According to r2SCAN+SOC, BeZnB (F-43m, cubic) has an E_form of 0.3 eV atom⁻¹.

At the GGA-PBEsol level, YFeSi (P4/nmm, tetragonal) shows an E_form of -0.7 eV atom⁻¹.

At the PET-OMat-S (machine-learned potential) level, Cu4SnPbSe6 (Cm) shows an E_form of -0.3 eV atom⁻¹.

According to GGA-PBEsol, In2Ga5As7 (R3m) has an E_form of -0.3 eV atom⁻¹.

At the PET-MAD-S 1.6 (machine-learned potential) level, Nb3Mo5 (Cmmm, orthorhombic) shows an E_form of -0.1 eV atom⁻¹.

According to r2SCAN+rVV10, Pd2GeSi (Pmc21) has an E_form of -0.5 eV atom⁻¹.

At the r2SCAN-L level, ZrNbC2 (R-3m, rhombohedral) shows an E_form of -0.9 eV atom⁻¹.

At the LDA level, NbBiO5 (P4/n, tetragonal) (remark: doubtful: it includes the strain energy of another functional's geometry) shows an E_form of -1.9 eV atom⁻¹.

According to r²SCAN, SnCd4Se5 (I-4) has an E_form of -0.6 eV atom⁻¹.

According to GGA-PBEsol, CsK2ScP2O8 (P-3m1, trigonal) has an E_form of -2.6 eV atom⁻¹.

According to r²SCAN, BaAg4Sb2 (R-3m, rhombohedral) has an E_form of -0.4 eV atom⁻¹.

At the SevenNet-l3i5 (machine-learned potential) level, Ag3Si2 (R-3m, rhombohedral) shows an E_form of 0.3 eV atom⁻¹.